Simulation summary

formula  symmetry  case  measured  method  remark  result
LuNi4Sn  F-43m  neutral Lu-on-Ni antisite, 24-atom cell  -  DFT (PBE)  -  average nearest-neighbor outward relaxation at the defect site 0.059 Å; maximum host-atom displacement 0.127 Å
triclinic BaSr3Sn4O8  P1  -  -  DFT (PBEsol)  -  conduction-band effective mass 0.70 m0
monoclinic Bi3SbS2Se4  Cm  -  -  HSE06+D3(BJ)  -  calculated energy gap 0.8 eV
CdTiBrCl5  -  2D slab  -  DFT (PBEsol)  doubtful: the cell and its end members may not have kept one structure  mixing energy relative to isostructural CdTiCl6 and CdTiBr6 sheets -1.014 meV atom⁻¹
trigonal TaNbS4  P-3m1  Br at the S position (site 1 of 4), doped with 12.5% bromine  -  DFT-LDA  -  N(E) within ~0.4 eV of EF 0.499 states/eV per atom
Sc4AlN5  I4/m  (110) surface, 14.7 Å film  -  DFT (PBEsol)  -  calculated energy gap 0.5 eV
rhombohedral ZnS  R3m  P at the S position, -1% (111) epitaxial strain, dopant fraction 1/16  -  MACE-MPA-0 (machine-learned potential)  -  substitution energy E_sub 1.6 eV
fcc Ag (111)  -  7.2 Å thick  work function 4.5 eV (single crystal, (111) face, 298 K, UPS secondary electron cutoff)  DFT (PBE)  -  E_vac − EF 4.6 eV